Within HSE06 on r²SCAN geometries, a Ga atom (bonded to 4 O; 3.75 Å from the defect) at an O vacancy holding two H (charge 0; as two H on metals; the missing O was bonded to 2 Ga and 1 Zn; nearest metals Ga at 1.9 Å, Zn at 2.1 Å, Ga at 2.2 Å, In at 3.4 Å and Ga at 3.7 Å) in a-InGaZnO4 at a low density of 5.24 g/cm³ (remark: such values missed their lab check; a learned potential made the glass) is found to have a C_Q (e²qQ/h) of ⁷¹Ga of -16.6 MHz.
A Ga atom (bonded to 5 O; to 4 O without the defect; 2.51 Å from the defect) at interstitial H (charge -1; as a hydroxyl; nearest metals Ga at 2.5 Å, Ga at 2.5 Å, Ga at 2.6 Å, Ga at 2.7 Å and Ga at 2.7 Å) in Ga2O3 with an amorphous structure was studied in LAK on r²SCAN geometries (remark: such values missed their lab check; a learned potential made the glass; metals trap two of the electrons, and in HSE06 such forms are almost never as stable as charge +1; includes a lasting rearrangement of the glass), where its C_Q (e²qQ/h) of ⁷¹Ga equals -15.4 MHz.